When Cmc21 MoP2(010) on P63mc AlN(10-10) is calculated with r2SCAN+rVV10 (remark: this method failed a lab check: work of separation), the work of separation W_sep is 1.77 J m-2.

When PtSi(101) [Pnma] with an Ag(110) [Fm3̄m] overlayer is calculated with r2SCAN+rVV10, the work of separation W_sep is 2.43 J m-2, the shortest nearest-neighbor distance across the interface is 2.40 Å and the contact potential Vc is -0.840 eV.

We ran r2SCAN+rVV10 on Fm-3m Cu(111) on P63mc Ru7B3(0001) and found that its work of separation W_sep is 3.86 J m-2, its shortest nearest-neighbor distance across the interface is 2.46 Å and its contact potential Vc is 0.297 eV.

We ran r2SCAN+rVV10 on SeO₂(100) [P4₂/mbc] with an AlN(112̄0) [P6₃mc] overlayer and found that its work of separation W_sep is 1.04 J m-2, its shortest nearest-neighbor distance across the interface is 1.81 Å and its dipole-induced potential shift at the interface is -0.550 eV.

When Ag₂GeS₃(110) [Cmc2₁] with a PtS₂(0001) [P3̄m1] overlayer, lattice match 2 is calculated with r2SCAN+rVV10, the work of separation W_sep is 0.270 J m-2, the shortest nearest-neighbor distance across the interface is 3.34 Å and the dipole-induced potential shift at the interface is 0.199 eV.

When Pnma SrH2(011) on P63/m Ba4Ta2O9(10-10) is calculated with r2SCAN+rVV10, the work of separation W_sep is 0.770 J m-2, the shortest nearest-neighbor distance across the interface is 2.52 Å and the dipole-induced potential shift at the interface is 1.82 eV.

When NiSi₂(110) [Fm3̄m] with a Rh(110) [Fm3̄m] overlayer is calculated with r2SCAN+rVV10, the work of separation W_sep is 4.60 J m-2, the shortest nearest-neighbor distance across the interface is 2.42 Å and the contact potential Vc is -0.155 eV.

We ran r2SCAN+rVV10 on LaTaO₄(100) [P2₁/c] with a ThO₂(110) [Fm3̄m] overlayer and found that its work of separation W_sep is 2.53 J m-2, its shortest nearest-neighbor distance across the interface is 2.37 Å and its dipole-induced potential shift at the interface is -0.883 eV.

We ran r2SCAN+rVV10 on P4/mbm V3B2(110) on Ia-3 Lu2O3(110) (remark: this method failed a lab check: work of separation) and found that its work of separation W_sep is 2.09 J m-2.

When ZrO₂(210) [Pca2₁] with a ZnO(112̄0) [P6₃mc] overlayer is calculated with r2SCAN+rVV10, the work of separation W_sep is 1.50 J m-2, the shortest nearest-neighbor distance across the interface is 1.96 Å and the dipole-induced potential shift at the interface is 0.279 eV.

We ran r2SCAN+rVV10 on Fm-3m NaCl(110) on P21/c Pb2O3(100) and found that its work of separation W_sep is 0.766 J m-2, its shortest nearest-neighbor distance across the interface is 2.32 Å and its dipole-induced potential shift at the interface is 0.0144 eV.

When Nb₂C(100) [Pnma] with a Ta₂C(101̄0) [P3̄m1] overlayer is calculated with r2SCAN+rVV10, the work of separation W_sep is 7.81 J m-2, the shortest nearest-neighbor distance across the interface is 2.19 Å and the contact potential Vc is 0.364 eV.